| formula | case | theory | remark | ground-state QTAIM charge of Ru [e] | Bader charge on core-ionised Ru, counting the hole's positive charge [e] | peak-to-peak variation of the initial-state ruthenium 3d5/2 shift among like atoms [eV] |
|---|---|---|---|---|---|---|
| bare Ru(0001) | surface Ru atom (bonded to H and 9 Ru, and to C of the adsorbate; 0.1 Å above the adsorbate-free surface's top heavy atom; one of 3 alike) beside reacted Mo(C6H6)2 (split into C12H10Mo (on Ru) and 2 × H (on Ru)), coverage 0.99 per nm² | r²SCAN on r²SCAN+rVV10 geometries | other products may be lower | 0.17 | -0.15 | 0.07 |